At the PET-OMAD-S+D3(BJ) (machine-learned potential) level, rhombohedral GeRu4Si3 [#146] (biaxially strained by +3% in the (0001) plane, cell otherwise fixed) shows a strain-induced change in total energy of 32.90 meV/atom and an avg. in-plane stress (+ = tension) of 12.89 GPa.